| formula | symmetry | lab value | functional | remark | energy of formation [eV per atom] |
|---|---|---|---|---|---|
| Ni₂Ge (dinickel germanide) | P6̄2m | Ni2Ge (Pnma): formation enthalpy = -26.3 kcal/mol, or -0.38 eV/atom (298 K) | LAK | doubtful: it includes the strain energy of another functional's geometry | -0.18 |
| NbLaS₄ | C2/c | - | PET-MAD-S 1.6 (machine-learned potential) | - | -1.64 |
| RhAuS₂ | R3̄m | - | HSE06 | - | -0.58 |
| Ir₄P₄TeS₃ | R3 | - | HSE06 | - | -0.81 |
| ordered Cd₀.₅Zn₀.₅Ga₃ | P4/mmm | - | r²SCAN+D3(BJ) | doubtful: it includes the strain energy of another functional's geometry | 0.14 |
| ScK₂Cl₅ | P4/mmm | - | SCAN+rVV10 | - | -2.37 |
| Ca2Pt3Rh | R-3m | - | HSE06 | - | -0.91 |
| K₃Br₂ClF₆ | C2/m | - | HSE06 | - | -1.79 |
| AlGaInN₃ | P6₃mc | - | r²SCAN | - | -0.69 |
| GaInHgTe₄ | I4̄ | - | PBEsol | - | -0.27 |
| Sn3PbSi | R3m | - | LDA | doubtful: it includes the strain energy of another functional's geometry | 0.19 |
| GaYN₂ | P4̄m2 | - | LDA | - | -1.09 |
| ZnHfSc₂N | P4/mmm | - | HSE06 | doubtful: it includes the strain energy of another functional's geometry | -0.98 |
| Cs3RbPd2Te2Se2 | P1 | - | vdW-DF3-opt2 | - | -0.87 |
| Mo₃B₄ | Immm | - | LAK | doubtful: it includes the strain energy of another functional's geometry | -0.40 |
| Mn₂SnO₄ (manganese orthostannate) | Cmmm | - | PBEsol | - | -1.37 |